Computed values

r²SCAN gives Li₁₉Cu₂Zn₃Si₈ (R3m) a width of the hyperbolic energy window of 0.00 eV, a chroma in the L*a*b* color space of 9, a perceptual lightness L* of 64, a redness (a*) of 1, a b* (yellowness/blueness) of -9 and a lowest plasma energy Ep over electric-field directions of 0.84 eV.

r²SCAN gives CoGa₂ (P4/mmm) a width of the hyperbolic energy window of 0.00 eV, a chroma in the L*a*b* color space of 8, a perceptual lightness L* of 66, a redness (a*) of -3, a b* (yellowness/blueness) of 8 and a lowest plasma energy Ep over electric-field directions of 4.80 eV.

r²SCAN predicts that Sc₄SbTe₃ (Pm3̄m) has a width of the hyperbolic energy window of 0.00 eV, a chroma in the L*a*b* color space of 8, a perceptual lightness L* of 59, a redness (a*) of 2, a b* (yellowness/blueness) of -7 and a lowest plasma energy Ep over electric-field directions of 4.50 eV.

r²SCAN gives ordered Mg₀.₂Cd₀.₈Cu (P4/mmm) a width of the hyperbolic energy window of 0.00 eV, a chroma in the L*a*b* color space of 10, a perceptual lightness L* of 78, a redness (a*) of 10, a b* (yellowness/blueness) of -1 and a lowest plasma energy Ep over electric-field directions of 8.23 eV.

r²SCAN predicts that SrAlSi (P6̄m2) has a width of the hyperbolic energy window of 0.12 eV, a chroma in the L*a*b* color space of 7, a perceptual lightness L* of 67, a redness (a*) of -7, a b* (yellowness/blueness) of -3 and a lowest plasma energy Ep over electric-field directions of 3.23 eV.

r²SCAN gives Ba₅Pd₆ (Cmmm) a width of the hyperbolic energy window of 0.00 eV, a chroma in the L*a*b* color space of 2, a perceptual lightness L* of 70, a redness (a*) of 2, a b* (yellowness/blueness) of 1 and a lowest plasma energy Ep over electric-field directions of 1.34 eV.

r²SCAN predicts that Pd₂Al₂GeSi (Pnma) has a width of the hyperbolic energy window of 0.00 eV, a chroma in the L*a*b* color space of 2, a perceptual lightness L* of 72, a redness (a*) of 1, a b* (yellowness/blueness) of 2 and a lowest plasma energy Ep over electric-field directions of 5.26 eV.

r²SCAN gives MgPdSn (R3̄m) a width of the hyperbolic energy window of 0.00 eV, a chroma in the L*a*b* color space of 20, a perceptual lightness L* of 84, a redness (a*) of -6, a b* (yellowness/blueness) of 19 and a lowest plasma energy Ep over electric-field directions of 4.24 eV.

r²SCAN predicts that Sr₄LaIr (I4/m) has a width of the hyperbolic energy window of 0.00 eV, a chroma in the L*a*b* color space of 8, a perceptual lightness L* of 78, a redness (a*) of 2, a b* (yellowness/blueness) of 8 and a lowest plasma energy Ep over electric-field directions of 2.26 eV.

r2SCAN+rVV10 gives Ni₂IrPt₂ (C2/m) a width of the hyperbolic energy window of 0.00 eV, a chroma in the L*a*b* color space of 3, a perceptual lightness L* of 88, a redness (a*) of 0.00, a b* (yellowness/blueness) of 3 and a lowest plasma energy Ep over electric-field directions of 4.07 eV.

r2SCAN+rVV10 gives AlHf₄S₈ (F4̄3m) a width of the hyperbolic energy window of 0.00 eV, a chroma in the L*a*b* color space of 15, a perceptual lightness L* of 48, a redness (a*) of 1, a b* (yellowness/blueness) of -15 and a lowest plasma energy Ep over electric-field directions of 2.30 eV.

r²SCAN predicts that TmMgS₂ (Fd3̄m) has a width of the hyperbolic energy window of 0.00 eV, a chroma in the L*a*b* color space of 6, a perceptual lightness L* of 45, a redness (a*) of -3, a b* (yellowness/blueness) of 5 and a lowest plasma energy Ep over electric-field directions of 3.74 eV.